First-principles data

r2SCAN+SOC gives the (010) surface of MoAg (P2₁/m) (8.2 Å thick) a density of states within about 0.2 eV of the Fermi level of 0.555 states/eV per atom.
SevenNet-l3i5+D3(BJ) (machine-learned potential) predicts that a sheet of SnPtS2Se2 (Pm) (2 layers) has a cleavage energy of 0.48 J/m2.
rev-vdW-DF2 gives a neutral Ti-on-Mo antisite defect (Ti_Mo) in Ti₂NbMoN₄ (P3m1) (supercell of 32 atoms) a density of states within about 0.4 eV of the Fermi level of 0.517 states/eV per atom.
r2SCAN+rVV10 gives a sheet of Sc5Cl8 (C2/m) (1 layer) a work function of 3.40 eV.
PBEsol predicts that Pb4SnSe4Te (R3m) has a formation energy of -0.49 eV/atom.
Measurements on bulk LiInSe2 (Pna21) find a band gap of 2.85 eV. SCAN predicts that the (010) surface of orthorhombic LiInSe₂ (12.6 Å thick) has a calculated band gap of 2.24 eV.
r2SCAN gives a neutral Zn-on-Mg antisite defect (Zn_Mg) (site 2 of 2) in Mg₄ZnO₅ (R3̄m) (supercell of 40 atoms) a mean outward shift of the defect site's first shell of neighbours of 0.028 Å and a largest shift of a host atom of 0.028 Å.
r2SCAN predicts that the (100) surface of tetragonal CsHF₂ (15.3 Å thick) (remark: doubtful: it includes the strain energy of another functional's geometry) has a surface energy of 0.20 J/m2.
Measurements on BaH2 (Pnma) find a formation enthalpy of -171.5 kJ/mol, or -0.5925 eV/atom (orthorhombic, 298 K). r2SCAN predicts that BaH₂ (Pnma) has a formation energy of -0.64 eV/atom.
vdW-DF2 gives a N-on-S substitution (N_S) (site 4 of 4) in TaW₂MoS₈ (P6̄m2) (substituted fraction x = 1/24) a density of states within about 0.4 eV of the Fermi level of 0.189 states/eV per atom.
PBE+D3(BJ) gives a 2D form of SiTe₂ (P3̄m1) (3-layer-thick film) a density of states within about 0.2 eV of the Fermi level of 0.472 states/eV per atom.
MACE-MPA-0 (machine-learned potential) predicts that Si7Ge5N16 (P1) has a shear modulus (Hill average) of 107.3 GPa, a Young's modulus (Hill average) of 270.8 GPa and a Poisson's ratio (Hill average) of 0.261.